WPd6Zn (P4/mmm), neutral Pd vacancy (next to 8 Pd, 2 W and 2 Zn), 32-atom cell, from the pure elements by BLYP (remark: doubtful: it includes the strain energy of another functional's geometry) → formation energy 0.88 eV
NaH (Fm-3m), neutral H vacancy, 54-atom cell, H-rich by DFT (PBEsol) → formation energy 1.17 eV
InSeS (P2_1/c, no. 14), H_i⁰, 24-atom cell, from the pure elements by hybrid DFT (HSE06) (remark: doubtful: it includes the strain energy of another functional's geometry) → formation energy 0.88 eV
Zr2NiAu3Al2 (P3m1, no. 156), C_i⁰, 32-atom cell, from the pure elements by DFT (r2SCAN) → formation energy 0.56 eV
TaNb5C3 (R3, no. 146), Nb_Ta⁰, 36-atom cell, from the pure elements by r2SCAN+SOC → formation energy 0.18 eV
Y8C3Se4O (R-3m, no. 166), Se_i⁰, 32-atom cell, from the pure elements by PET-OMAD-S (machine-learned potential) → formation energy 0.61 eV
NaSrAs (F-43m, no. 216), V_Sr⁰, 24-atom cell, from the pure elements by BEEF-vdW → formation energy 3.97 eV
LaYPd4Al2 (P-6m2, no. 187), Pd_i⁰, 32-atom cell, from the pure elements by hybrid DFT (HSE06) (remark: doubtful: it includes the strain energy of another functional's geometry) → formation energy -0.64 eV